Q: What does r²SCAN ΔSCF on r²SCAN+rVV10 geometries give for a surface Ta atom (bonded to 5 N, and to O of the adsorbate; 0.6 Å below the adsorbate-free surface's top heavy atom; one of 2 alike) beside intact adsorbed EtCOOH on uncovered, distorted (100) face of TaN in its cubic phase (surface coverage 0.65 nm⁻²) (remark: its lab check passed, but had no case like this; the thin slab distorts; the surface is metastable, as it has a lower form; the slab is probably too thin, so it may be 0.4 eV off; its calibration, in a metal, may not carry over; at best metastable, as a reacted form is lower)?
A: The Ta 4f7/2 binding energy (referenced to the Fermi level, calibrated to one measured line) is 23.90 eV.

Task: estimate the r²SCAN ΔSCF on r²SCAN+rVV10 geometries result for a surface Ta atom (bonded to 10 Ta, and to Si and Cl of the adsorbate; 0.1 Å above the adsorbate-free surface's top heavy atom; Ta-Ta 2.78 to 3.52 Å, Ta-adsorbate Si 2.47 Å, Ta-adsorbate Cl 2.55 Å; one of 2 alike) beside reacted SiCl4 (split into ClSi (on Ta) and 3 × Cl (on Ta)) on bare Ta(110) (coverage 0.81 per nm²) (remark: its lab check passed, but had no case like this; other products may be lower).
Answer: Ta 4f7/2 binding energy (referenced to the Fermi level, calibrated to one measured line) 21.89 eV, tantalum 4f7/2 core-electron binding energy shift (ΔCEBE) from the same level in the substrate 0.33 eV, ΔBE_initial(Ta 4f7/2) vs. substrate peak 0.31 eV and final-state relaxation term in BE(Ta 4f7/2) − BE(substrate Ta 4f7/2) 0.02 eV